[LAK on r2SCAN geometries] R3m InGaZnO4 with 11.1% of the In atoms replaced by Ti (1.4×10²¹ cm⁻³), Ga and Zn on separate crystal planes, periodically arranged neutral dopants, cell fixed to the undoped r2SCAN one, spin-orbit interaction omitted (remark: not checked against measurements; its carriers are neither clearly free nor bound): mean energy of the minority-spin Ti d level in the conduction band (above the valence band edge) = 4.43 eV, bottom of the minority-spin Ti d level in the conduction band (above the valence band edge) = 4.05 eV, top of the minority-spin Ti d level in the conduction band (above the valence band edge) = 5.55 eV, occupation of the minority-spin Ti d state in the CB = 0.0 %, share on Ti of the minority-spin Ti d level in the conduction band = 70 %